DFT results

When trigonal KNaPH (P3m1) is calculated with MACE-MPA-0 (machine-learned potential), the elastic stiffness c44 is 5.36 GPa, the Voigt-Reuss-Hill Poisson ratio ν_VRH is 0.302, the longitudinal sound speed in the polycrystalline material is 4.350 km/s, the vt (polycrystal) is 2.317 km/s and the Debye temperature ΘD from the average sound velocity is 271.3 K.
We ran SevenNet-l3i5 (machine-learned potential) on trigonal ordered Hg0.25Cd0.75S0.5Te0.5 (P3m1) and found that its elastic stiffness c44 is 11.22 GPa, its Voigt-Reuss-Hill Poisson ratio ν_VRH is 0.362, its longitudinal sound speed in the polycrystalline material is 3.148 km/s, its vt (polycrystal) is 1.465 km/s and its Debye temperature ΘD from the average sound velocity is 155.9 K.
When millerite (nickel sulphide) (R3m) is calculated with PET-OMAD-S (machine-learned potential), the elastic stiffness c44 is 58.52 GPa, the Voigt-Reuss-Hill Poisson ratio ν_VRH is 0.309, the longitudinal sound speed in the polycrystalline material is 6.299 km/s, the vt (polycrystal) is 3.311 km/s and the Debye temperature ΘD from the average sound velocity is 466.6 K. As measured, NiS (phase not stated) has a Debye temperature of 287 K (calorimetric, from heat capacity near 40 K, apparently counted per formula unit rather than per atom).
We ran GFN1-xTB (tight binding) on rhombohedral ordered Ga0.8Al0.2P0.2As0.8 (R3m) and found that its elastic stiffness c44 is 27.65 GPa, its Voigt-Reuss-Hill Poisson ratio ν_VRH is 0.277, its empirical-model Hv is 4.669 GPa, its longitudinal sound speed in the polycrystalline material is 4.696 km/s, its vt (polycrystal) is 2.608 km/s and its Debye temperature ΘD from the average sound velocity is 303.0 K.
When tetragonal CdSn4S5 (I4) is calculated with GGA-PBEsol, the elastic stiffness c44 is 13.20 GPa, the Voigt-Reuss-Hill Poisson ratio ν_VRH is 0.310, the longitudinal sound speed in the polycrystalline material is 4.053 km/s, the vt (polycrystal) is 2.126 km/s and the Debye temperature ΘD from the average sound velocity is 248.8 K.
When tetragonal Ag4OSe (P4mm) is calculated with MACE-MPA-0 (machine-learned potential), the elastic stiffness c44 is 3.62 GPa and the Voigt-Reuss-Hill Poisson ratio ν_VRH is 0.315.
We ran SevenNet-l3i5+D3(BJ) (machine-learned potential) on ZnGeTeO6 (P312) and found that its elastic stiffness c44 is 36.54 GPa, its Voigt-Reuss-Hill Poisson ratio ν_VRH is 0.322, its longitudinal sound speed in the polycrystalline material is 5.882 km/s, its vt (polycrystal) is 3.016 km/s and its Debye temperature ΘD from the average sound velocity is 451.3 K.
When trigonal SrMgAg2Si2 (P-3m1) is calculated with PET-OMat-S (machine-learned potential), the elastic stiffness c44 is 22.08 GPa, the Voigt-Reuss-Hill Poisson ratio ν_VRH is 0.307, the longitudinal sound speed in the polycrystalline material is 4.320 km/s, the vt (polycrystal) is 2.280 km/s and the Debye temperature ΘD from the average sound velocity is 274.5 K.